Relaxed structures from a DFT study of interstitial Cu at the P core of the Lomer edge dislocation in GaP (F-43m)

They can include metastable forms and reference structures, such as a clean host or a free molecule. Learned potentials proposed many of the starting structures, and made any amorphous part.

The defect in the dipole's cell (CuGa280P280, charge -1), relaxed in r2SCAN:
561
Lattice="19.1433 -19.3605 -1.9294 19.1434 19.3605 1.9258 0 0 15.4207" pbc="T T T"
Ga 31.325 -6.16 -0.062
Ga 19.183 -17.3 -0.008
P 17.381 -15.863 -0.008
P 21.197 -15.918 -0.008
Ga 19.665 -11.771 -0.007
Ga 23.503 -11.803 -0.009
Ga 15.912 -11.678 -0.005
Ga 12.15 -11.516 -0.003
P 25.498 -10.455 -0.011
P 21.6 -10.388 -0.007
P 10.212 -10.263 -0.003
P 14.081 -10.268 -0.004
P 17.823 -10.342 -0.005
Ga 8.301 -6.42 -0.004
Ga 12.123 -6.42 -0.005
Ga 15.875 -6.316 -0.005
Ga 19.597 -6.224 -0.006
Ga 23.47 -6.201 -0.004
Ga 27.441 -6.113 -0.015
P 10.212 -5.165 -0.005
P 6.467 -5.029 -0.005
P 13.958 -5.029 -0.005
P 17.657 -4.844 -0.005
P 21.469 -4.829 -0.002
P 25.372 -4.769 0.008
P 33.371 -4.796 -0.017
P 29.413 -4.718 -0.027
Ga 9 -1.193 -0.006
Ga 11.419 -1.193 -0.006
Ga 5.335 -0.792 -0.006
Ga 15.082 -0.792 -0.007
Ga 1.486 -0.714 -0.007
Ga 18.929 -0.712 -0.006
Ga 22.805 -0.664 -0.003
Ga 35.893 -0.669 -0.012
Ga 31.968 -0.597 -0.003
Ga 26.702 -0.542 0.006
Cu 30.057 -3.665 1.841
P 18.81 -18.645 1.92
Ga 21.407 -14.552 1.92
Ga 17.594 -14.507 1.921
P 23.414 -13.2 1.919
P 19.552 -13.138 1.921
P 15.838 -13.003 1.923
Ga 10.212 -8.972 1.924
Ga 14.072 -8.975 1.923
Ga 17.828 -9.002 1.922
Ga 21.608 -8.996 1.921
Ga 25.501 -9.016 1.916
P 8.279 -7.711 1.924
P 12.145 -7.711 1.923
P 15.95 -7.631 1.923
P 19.693 -7.595 1.922
P 23.538 -7.612 1.922
P 27.43 -7.563 1.911
Ga 10.21 -3.886 1.923
Ga 6.586 -3.721 1.923
Ga 13.834 -3.721 1.922
Ga 17.448 -3.487 1.922
Ga 21.245 -3.451 1.924
Ga 25.149 -3.357 1.932
Ga 33.576 -3.39 1.908
P 8.457 -2.432 1.922
P 11.963 -2.432 1.922
P 4.934 -2.13 1.922
P 15.484 -2.129 1.922
P 19.254 -2.061 1.923
P 23.078 -2.024 1.928
P 31.681 -1.964 1.898
P 35.622 -2.034 1.917
Ga 7.866 1.832 1.921
Ga 12.549 1.833 1.92
Ga 3.897 2.014 1.921
Ga 16.516 2.015 1.92
Ga 20.368 2.066 1.92
Ga 34.548 2.122 1.917
Ga 24.133 2.153 1.912
Ga 27.698 2.566 1.93
Ga 30.996 2.553 1.929
P 10.208 2.986 1.919
P 5.998 3.331 1.92
P 14.416 3.331 1.92
P 18.359 3.445 1.921
P 22.162 3.514 1.921
P 25.754 3.768 1.925
P 32.942 3.756 1.922
P 29.352 4.11 1.925
Ga 8.275 7.42 1.918
Ga 12.148 7.417 1.916
Ga 16.066 7.551 1.917
Ga 19.9 7.591 1.92
Ga 23.653 7.686 1.922
Ga 27.416 7.845 1.924
P 10.213 8.881 1.915
P 14.074 8.895 1.913
P 17.967 8.97 1.919
P 21.742 9.02 1.921
P 25.486 9.093 1.922
Ga 23.695 13.044 1.921
Ga 16.122 13.141 1.913
Ga 19.978 13.133 1.919
P 18.107 14.526 1.919
P 21.913 14.516 1.921
P 26.915 -1.801 1.963
Ga 29.149 -1.876 3.245
Ga 19.182 -17.301 3.849
P 21.196 -15.919 3.848
Ga 19.665 -11.771 3.849
Ga 23.503 -11.802 3.846
P 25.498 -10.454 3.844
P 21.599 -10.388 3.848
Ga 23.462 -6.205 3.85
Ga 27.425 -6.107 3.83
Ga 31.339 -6.149 3.847
P 17.655 -4.844 3.85
P 21.465 -4.829 3.849
P 25.357 -4.767 3.85
P 33.377 -4.783 3.843
P 29.405 -4.687 3.794
Ga 8.999 -1.193 3.85
Ga 5.336 -0.792 3.85
Ga 15.076 -0.792 3.849
Ga 35.898 -0.668 3.846
Ga 31.976 -0.593 3.829
P 7.434 0.515 3.849
P 12.98 0.516 3.849
P 3.534 0.667 3.85
P 16.875 0.67 3.849
P 34.083 0.799 3.848
Ga 10.209 4.454 3.847
Ga 6.159 4.716 3.848
Ga 14.258 4.715 3.847
Ga 18.154 4.81 3.849
Ga 33.044 5.079 3.849
P 8.252 5.972 3.846
P 12.167 5.971 3.846
P 16.149 6.157 3.847
Ga 10.22 10.333 3.843
Ga 14.078 10.33 3.841
Ga 17.965 10.359 3.847
Ga 21.741 10.359 3.849
P 16.039 11.74 3.845
P 23.618 11.729 3.849
P 12.162 11.785 3.83
P 19.877 11.764 3.848
Ga 18.317 15.902 3.847
Ga 22.114 15.873 3.848
P 20.305 17.296 3.847
P 17.38 -15.864 3.851
Ga 15.912 -11.678 3.85
Ga 12.15 -11.516 3.852
P 10.212 -10.262 3.852
P 14.081 -10.268 3.851
P 17.823 -10.342 3.85
Ga 8.301 -6.421 3.851
Ga 12.123 -6.42 3.851
Ga 15.873 -6.316 3.851
Ga 19.594 -6.225 3.851
P 10.211 -5.165 3.85
P 6.467 -5.029 3.85
P 13.957 -5.029 3.85
Ga 11.418 -1.194 3.85
Ga 1.488 -0.714 3.85
Ga 18.916 -0.712 3.851
Ga 22.769 -0.665 3.854
Ga 26.558 -0.48 3.882
P 20.73 0.724 3.852
P 24.529 0.865 3.88
P 28.204 1.282 3.857
P 30.465 1.266 3.853
Ga 21.961 4.866 3.853
Ga 25.657 5.087 3.854
Ga 29.354 5.356 3.852
P 20.005 6.228 3.85
P 23.721 6.364 3.852
P 27.421 6.563 3.852
P 31.287 6.563 3.85
Ga 25.496 10.386 3.85
Ga 29.385 -3.234 5.723
P 18.799 -18.648 5.775
Ga 21.406 -14.552 5.775
Ga 17.594 -14.507 5.778
P 23.413 -13.201 5.774
P 19.552 -13.139 5.777
P 15.839 -13.003 5.778
Ga 10.212 -8.971 5.779
Ga 14.072 -8.975 5.779
Ga 17.827 -9.002 5.778
Ga 21.605 -8.998 5.776
Ga 25.496 -9.019 5.772
P 8.279 -7.71 5.779
P 12.145 -7.71 5.779
P 15.949 -7.631 5.779
P 19.691 -7.595 5.778
P 23.534 -7.613 5.776
P 27.422 -7.559 5.762
Ga 10.21 -3.885 5.778
Ga 6.582 -3.721 5.778
Ga 13.837 -3.721 5.778
Ga 17.458 -3.486 5.777
Ga 21.27 -3.454 5.776
Ga 25.197 -3.367 5.777
Ga 33.51 -3.381 5.77
P 8.455 -2.432 5.778
P 11.964 -2.432 5.778
P 4.927 -2.131 5.777
P 15.491 -2.13 5.776
P 19.27 -2.063 5.777
P 23.116 -2.027 5.777
P 35.583 -2.034 5.771
P 27.081 -1.9 5.774
P 31.602 -1.934 5.777
Ga 7.866 1.832 5.777
Ga 12.549 1.832 5.777
Ga 3.896 2.013 5.777
Ga 16.516 2.015 5.778
Ga 20.369 2.065 5.783
Ga 34.547 2.122 5.775
Ga 24.123 2.163 5.815
Ga 27.697 2.571 5.778
Ga 31 2.557 5.772
P 10.208 2.986 5.775
P 5.998 3.331 5.776
P 14.417 3.331 5.776
P 18.359 3.444 5.779
P 22.156 3.52 5.791
P 25.753 3.772 5.786
P 32.945 3.759 5.777
P 29.354 4.112 5.781
Ga 8.275 7.42 5.774
Ga 12.148 7.418 5.774
Ga 16.065 7.553 5.775
Ga 19.9 7.591 5.779
Ga 23.653 7.686 5.78
Ga 27.417 7.845 5.779
P 10.213 8.882 5.771
P 14.072 8.899 5.772
P 17.966 8.97 5.776
P 21.742 9.02 5.778
P 25.486 9.093 5.779
Ga 23.695 13.044 5.777
Ga 16.122 13.144 5.775
Ga 19.978 13.133 5.776
P 18.108 14.527 5.774
P 21.913 14.516 5.776
Ga 19.178 -17.303 7.703
P 17.375 -15.868 7.705
P 21.192 -15.921 7.702
Ga 19.664 -11.771 7.704
Ga 23.5 -11.804 7.701
Ga 15.911 -11.678 7.707
Ga 12.151 -11.515 7.708
P 25.496 -10.456 7.699
P 21.599 -10.388 7.704
P 10.213 -10.26 7.708
P 14.081 -10.267 7.707
P 17.823 -10.343 7.706
Ga 8.3 -6.419 7.707
Ga 12.123 -6.42 7.706
Ga 15.874 -6.315 7.706
Ga 19.594 -6.224 7.706
Ga 23.454 -6.209 7.705
Ga 27.384 -6.124 7.691
Ga 31.322 -6.127 7.689
P 10.211 -5.165 7.706
P 6.465 -5.029 7.706
P 13.957 -5.029 7.706
P 17.657 -4.844 7.705
P 21.467 -4.829 7.705
P 25.352 -4.77 7.704
P 33.356 -4.779 7.698
P 29.35 -4.65 7.684
Ga 8.999 -1.193 7.705
Ga 11.42 -1.193 7.705
Ga 5.331 -0.793 7.705
Ga 15.086 -0.793 7.704
Ga 1.478 -0.716 7.705
Ga 18.938 -0.715 7.706
Ga 22.82 -0.668 7.708
Ga 35.882 -0.673 7.7
Ga 26.753 -0.577 7.711
Ga 31.943 -0.584 7.7
P 7.431 0.513 7.704
P 12.986 0.514 7.703
P 3.528 0.665 7.705
P 16.888 0.666 7.704
P 20.759 0.716 7.706
P 24.632 0.802 7.716
P 34.063 0.79 7.702
P 28.226 1.283 7.705
P 30.471 1.278 7.704
Ga 10.208 4.453 7.703
Ga 6.158 4.715 7.703
Ga 14.26 4.714 7.704
Ga 18.156 4.809 7.707
Ga 21.961 4.867 7.719
Ga 25.662 5.09 7.712
Ga 33.045 5.081 7.705
Ga 29.356 5.357 7.709
P 8.251 5.971 7.701
P 12.167 5.969 7.701
P 16.15 6.157 7.703
P 20.005 6.229 7.71
P 23.723 6.364 7.709
P 27.424 6.566 7.709
P 31.288 6.564 7.707
Ga 10.211 10.331 7.699
Ga 14.083 10.325 7.705
Ga 17.965 10.359 7.704
Ga 21.741 10.359 7.706
Ga 25.496 10.386 7.706
P 16.038 11.74 7.703
P 23.618 11.73 7.705
P 12.16 11.778 7.704
P 19.876 11.765 7.705
Ga 18.291 15.904 7.7
Ga 22.104 15.874 7.703
P 20.289 17.294 7.702
P 18.797 -18.649 9.631
Ga 21.405 -14.553 9.629
Ga 17.594 -14.507 9.631
P 23.412 -13.203 9.628
P 19.551 -13.139 9.631
P 15.838 -13.004 9.634
Ga 10.212 -8.97 9.635
Ga 14.072 -8.974 9.634
Ga 17.827 -9.002 9.633
Ga 21.605 -8.998 9.632
Ga 25.491 -9.024 9.627
P 8.278 -7.709 9.634
P 12.145 -7.709 9.634
P 15.95 -7.63 9.634
P 19.692 -7.594 9.633
P 23.533 -7.613 9.633
P 27.419 -7.563 9.622
Ga 10.211 -3.885 9.633
Ga 6.581 -3.72 9.633
Ga 13.84 -3.72 9.633
Ga 17.466 -3.486 9.633
Ga 21.288 -3.453 9.634
Ga 25.227 -3.377 9.636
Ga 33.482 -3.381 9.627
Ga 29.352 -3.237 9.619
P 8.455 -2.432 9.633
P 11.966 -2.432 9.633
P 4.924 -2.131 9.632
P 15.496 -2.131 9.632
P 19.283 -2.065 9.633
P 23.143 -2.032 9.635
P 35.564 -2.036 9.628
P 27.149 -1.927 9.639
P 31.557 -1.934 9.627
Ga 7.864 1.831 9.631
Ga 12.554 1.83 9.631
Ga 3.893 2.012 9.632
Ga 16.526 2.012 9.632
Ga 20.385 2.059 9.635
Ga 24.165 2.122 9.645
Ga 34.538 2.115 9.632
Ga 27.702 2.561 9.635
Ga 31.002 2.557 9.633
P 10.208 2.983 9.629
P 5.996 3.329 9.63
P 14.422 3.328 9.63
P 18.371 3.438 9.631
P 22.185 3.498 9.638
P 25.76 3.765 9.637
P 32.945 3.76 9.633
P 29.354 4.108 9.636
Ga 8.273 7.417 9.629
Ga 12.146 7.415 9.628
Ga 16.067 7.55 9.631
Ga 19.898 7.594 9.635
Ga 23.654 7.688 9.636
Ga 27.419 7.847 9.636
P 10.21 8.881 9.626
P 14.072 8.894 9.63
P 17.965 8.971 9.632
P 21.742 9.021 9.634
P 25.487 9.094 9.635
Ga 23.692 13.046 9.632
Ga 16.113 13.145 9.629
Ga 19.971 13.135 9.631
P 18.097 14.529 9.629
P 21.907 14.516 9.631
Ga 31.323 -6.135 11.547
P 29.354 -4.66 11.543
P 12.145 11.794 11.546
Ga 19.181 -17.301 11.557
P 17.379 -15.865 11.556
P 21.195 -15.92 11.557
Ga 19.664 -11.772 11.559
Ga 23.5 -11.805 11.555
Ga 15.911 -11.678 11.561
Ga 12.15 -11.516 11.563
P 25.495 -10.459 11.553
P 21.599 -10.388 11.559
P 10.212 -10.262 11.562
P 14.08 -10.268 11.561
P 17.823 -10.343 11.561
Ga 8.3 -6.419 11.562
Ga 12.123 -6.419 11.561
Ga 15.875 -6.314 11.561
Ga 19.597 -6.223 11.561
Ga 23.458 -6.207 11.563
Ga 27.387 -6.13 11.555
P 10.211 -5.164 11.561
P 6.465 -5.028 11.561
P 13.958 -5.028 11.561
P 17.659 -4.843 11.561
P 21.471 -4.828 11.562
P 25.36 -4.769 11.567
P 33.352 -4.778 11.555
Ga 9 -1.192 11.56
Ga 11.421 -1.193 11.56
Ga 5.331 -0.793 11.56
Ga 15.089 -0.793 11.559
Ga 1.476 -0.716 11.56
Ga 18.945 -0.715 11.561
Ga 22.832 -0.672 11.566
Ga 35.877 -0.675 11.557
Ga 26.785 -0.594 11.585
Ga 31.926 -0.593 11.564
P 7.431 0.513 11.559
P 12.988 0.513 11.559
P 3.527 0.665 11.56
P 16.892 0.665 11.559
P 20.767 0.713 11.562
P 24.652 0.789 11.569
P 34.055 0.783 11.558
P 28.231 1.283 11.566
P 30.474 1.28 11.565
Ga 10.208 4.45 11.556
Ga 6.157 4.714 11.557
Ga 14.261 4.711 11.556
Ga 18.161 4.804 11.557
Ga 21.967 4.861 11.559
Ga 25.664 5.086 11.564
Ga 33.044 5.079 11.562
Ga 29.356 5.352 11.564
P 8.25 5.968 11.555
P 12.167 5.965 11.554
P 16.154 6.15 11.555
P 20.01 6.224 11.558
P 23.726 6.361 11.561
P 27.425 6.564 11.563
P 31.287 6.562 11.561
Ga 10.209 10.328 11.552
Ga 14.075 10.332 11.552
Ga 17.961 10.361 11.559
Ga 21.738 10.361 11.56
Ga 25.495 10.388 11.561
P 16.032 11.743 11.557
P 23.617 11.731 11.56
P 19.873 11.766 11.559
Ga 18.278 15.904 11.558
Ga 22.098 15.874 11.559
P 20.28 17.293 11.558
P 18.808 -18.646 13.485
Ga 21.406 -14.552 13.485
Ga 17.594 -14.507 13.485
P 23.413 -13.201 13.484
P 19.552 -13.139 13.486
P 15.838 -13.003 13.489
Ga 10.212 -8.971 13.49
Ga 14.072 -8.975 13.489
Ga 17.828 -9.002 13.488
Ga 21.607 -8.996 13.487
Ga 25.495 -9.024 13.48
P 8.279 -7.71 13.489
P 12.145 -7.71 13.489
P 15.95 -7.631 13.488
P 19.692 -7.595 13.487
P 23.537 -7.612 13.489
P 27.42 -7.569 13.481
Ga 10.211 -3.885 13.488
Ga 6.582 -3.72 13.488
Ga 13.84 -3.72 13.488
Ga 17.465 -3.485 13.488
Ga 21.287 -3.453 13.492
Ga 25.233 -3.372 13.505
Ga 33.491 -3.385 13.49
Ga 29.379 -3.282 13.516
P 8.456 -2.432 13.487
P 11.966 -2.432 13.488
P 4.926 -2.131 13.488
P 15.496 -2.13 13.488
P 19.281 -2.065 13.489
P 23.141 -2.032 13.495
P 35.571 -2.037 13.484
P 27.152 -1.928 13.521
P 31.568 -1.942 13.489
Ga 7.865 1.831 13.486
Ga 12.552 1.831 13.485
Ga 3.895 2.013 13.486
Ga 16.522 2.013 13.485
Ga 20.379 2.061 13.486
Ga 24.148 2.136 13.482
Ga 34.545 2.119 13.483
Ga 27.703 2.563 13.497
Ga 31.002 2.551 13.502
P 10.208 2.984 13.484
P 5.997 3.33 13.485
P 14.42 3.329 13.485
P 18.367 3.44 13.486
P 22.175 3.506 13.484
P 25.759 3.765 13.489
P 32.945 3.757 13.489
P 29.357 4.107 13.492
Ga 8.272 7.415 13.481
Ga 12.147 7.413 13.479
Ga 16.069 7.547 13.478
Ga 19.901 7.59 13.484
Ga 23.654 7.686 13.487
Ga 27.418 7.846 13.489
P 10.21 8.877 13.477
P 14.076 8.888 13.471
P 17.967 8.968 13.483
P 21.742 9.019 13.486
P 25.487 9.093 13.488
Ga 23.692 13.046 13.487
Ga 16.111 13.147 13.485
Ga 19.97 13.136 13.486
P 18.095 14.529 13.486
P 21.907 14.516 13.487
P 7.434 0.515 15.414
P 12.984 0.515 15.414
P 3.533 0.667 15.414
P 16.882 0.668 15.414
P 20.748 0.719 15.415
P 24.602 0.823 15.406
P 34.075 0.794 15.408
P 28.224 1.282 15.424
P 30.472 1.261 15.425
Ga 10.208 4.453 15.411
Ga 6.158 4.715 15.413
Ga 14.26 4.714 15.411
Ga 18.156 4.808 15.412
Ga 21.962 4.864 15.411
Ga 25.66 5.087 15.416
Ga 33.044 5.079 15.417
Ga 29.354 5.355 15.418
P 8.251 5.971 15.411
P 12.167 5.968 15.41
P 16.15 6.156 15.41
P 20.006 6.226 15.413
P 23.723 6.362 15.415
P 27.422 6.564 15.417
P 31.287 6.562 15.416
Ga 10.212 10.324 15.403
Ga 14.088 10.314 15.395
Ga 17.966 10.357 15.41
Ga 21.741 10.359 15.414
Ga 25.496 10.386 15.415
P 16.039 11.735 15.407
P 23.618 11.729 15.414
P 12.169 11.756 15.38
P 19.877 11.764 15.412
Ga 18.283 15.904 15.415
Ga 22.102 15.874 15.414
P 20.285 17.294 15.413
